We ran r²SCAN on a neutral native O interstitial in trigonal SrRh2O6 [P-31m, no. 162] (27-atom host supercell) and found that its maximum change in position of a host atom is 0.812 Å.
When W4Mo3 [R3m] is calculated with PET-OMat-S (machine-learned potential), the formation energy per atom is -0.01 eV atom⁻¹.
When the hexagonal Hf4SbAsP2 (11-20) surface [P-6m2, no. 187] (film thickness 5.6 Å) is calculated with r²SCAN, the mean distance to the closest neighbouring atom is 2.529 Å, the z_max − z_min of the slab's atomic positions is 4.553 Å and the minimum nearest-neighbour distance is 2.427 Å.
When the trigonal La2Pd6B (0001) surface [P-3m1, no. 164] (film thickness 5.3 Å) is calculated with HSE12s (remark: doubtful), the E_vac − EF is 3.42 eV.
We ran HSE06 on a (10-10) thin film of Zr6CuAs2 (around 13 Å in thickness, indices relative to the ordered structure's axes, outermost Zr exchanged for Ti) and found that its theoretical bandgap energy is 0.00 eV.
When the rhombohedral CdInSbSe (11-20) surface [R3m, no. 160] (film thickness 6.7 Å) is calculated with r²SCAN, the specific surface energy is 0.39 J m⁻².
We ran r²SCAN on a neutral vacant Sr site in monoclinic Sr2HfSnO6 [P2_1/c, no. 14] (40-atom host supercell) and found that its mean radial shift ⟨Δr⟩ of the defect's first neighbours (negative if inward) is 0.169 Å and its maximum change in position of a host atom is 0.263 Å.
When Ni substituting for Pd (next to 2 Pd, 6 Ru and 4 Ta) in Ta2Ru3Pd3 [Pmmm] (1 in 12) is calculated with PBEsol, the N(E) within ~0.4 eV of EF is 0.736 states/eV per atom.
When a sheet of Al2B4N5P [R3] (2 layers) is calculated with rev-vdW-DF2, the theoretical bandgap energy is 1.07 eV.
When the tetragonal MgCu2GeSe4 (100) surface [I-42m, no. 121] (film thickness 11.4 Å) is calculated with HISS, the theoretical minimum direct energy gap is 1.805 eV.
When Zn substituting for Ga (site 4 of 4) in Ga4SeS3 [P-6m2] (1 in 24) is calculated with HSE06+D3(BJ) (remark: doubtful), the total spin moment per cell is 1 μ_B.
When Fe substituting for Rh in K4RhO5 [I4] (1 in 4) is calculated with PBEsol, the highest spin moment of any atom is 2.053 μ_B.
When the neutral O interstitial in cubic AuAg7 [Fm-3m, no. 225] (32-atom host supercell) is calculated with r²SCAN (remark: doubtful), the N(E) within ~0.4 eV of EF is 0.270 states/eV per atom.
We ran HSE06 on the (001) facet of monoclinic CuWO4 (copper(II) tungstate) [P2_1/c, no. 14] (film thickness 10.5 Å) (remark: not the ground state; doubtful: two programs disagree under PBEsol) and found that its magnetization M is 0.17 μ_B/atom.
When Be8Se5O3 [Cm] is calculated with TASK, the electron effective mass m* is 0.43 m₀.
We ran r²SCAN on monoclinic AlGa5P4As2 [Cm, no. 8] and found that its atomic volume is 21.1 A^3/atom.